Calculated properties

With DFT (r2SCAN), we obtain for C substituting for N (site 1 of 4) in ScIn7N8 [C2/m] (1 in 16) a substitutional energy of 3.31 eV.

Calculations on the BaIn2Te4 (100) surface [P4/nbm, No. 125] (12.7 Å film) with DFT-PBEsol yield an E_vac − E_CBM of 4.24 eV.

With DFT (r2SCAN), we obtain for the ScNiAl4 (110) surface [P2_1/m, No. 11] (7.6 Å film) a workfunction of 4.09 eV.

With MGGAC, we obtain for the TiAuAl (110) surface [I4mm, No. 107] (10.4 Å film) a computed band gap Eg of 0.00 eV.

Calculations on HfZrTaTiO8 [P2, No. 3] with DFT (r2SCAN) yield a ΔHf of -3.48 eV atom⁻¹.

Calculations on the rubidium triiodide (010) surface [Pnma, No. 62] (13.1 Å film) with DFT (r2SCAN) yield a valence band maximum below the vacuum level of 6.10 eV.

Calculations on Ag2P2O7 [C2/m] with mBEEF yield an average DOS within approximately ±0.4 eV of the Fermi level of 0.295 states/eV per atom.

Calculations on a neutral B interstitial in Ga2Al2BAs5 [Cm] (30-atom cell) with DFT (r2SCAN) yield a maximum change in position of a host atom of 0.755 Å.

With DFT-PBEsol, we obtain for a neutral missing platinum atom (8-fold site) in Mg5Pt3 [P-1, No. 2] (32-atom cell) an average DOS within approximately ±0.4 eV of the Fermi level of 0.349 states/eV per atom.

Calculations on Mo2NiPd11Zn2 [I4/mmm, No. 139] with DFT (r2SCAN) yield an average DOS within approximately ±0.4 eV of the Fermi level of 0.580 states/eV per atom and a MoPd6Zn–MoNi6Zn mixing energy (P4/mmm endmembers as reference) of -1.914 meV atom⁻¹.

With DFT-PBEsol, we obtain for the Y2Co3Ge (10-10) surface [P6_3/mmc, No. 194] (4.5 Å film) an average DOS within approximately ±0.2 eV of the Fermi level of 1.333 states/eV per atom and a maximum local spin moment of 1.154 Bohr magnetons.

With r2SCAN+SOC, we obtain for a neutral missing gallium atom (7-fold site) in Ba4Ga2O [P2_1/m, No. 11] (28-atom cell, from the pure elements) (remark: doubtful: it includes the strain energy of another functional's geometry) an energy of formation of 1.40 eV.

Calculations on KNa2Au3C6 [C2/m, No. 12] with SOGGA yield a harmonic average of the effective mass of holes over crystal directions of 0.741 m_e, a Voigt–Reuss–Hill shear modulus of 22.14 GPa, an isotropic Young's modulus in the Voigt–Reuss–Hill (VRH) scheme of 57.21 GPa, a maximum zone-centre vibrational frequency of the computational cell of 1994 cm⁻¹, a Poisson's ratio νH in the Hill approximation of 0.292 and a longitudinal acoustic velocity (polycrystalline average) of 3.787 km/s.

With vdW-DF-cx, we obtain for the (010) surface of Cu2SiS2Se [Imm2] (5.5 Å film) an E_vac − E_CBM of 4.05 eV.

Calculations on the TaRhAl2 (110) surface [P4/mmm, No. 123] (8.3 Å film) with SOGGA yield a workfunction of 4.41 eV.

With hybrid DFT (HSE06), we obtain for the Y2Se2Te (100) surface [Immm, No. 71] (8.4 Å film) a computed band gap Eg of 1.88 eV.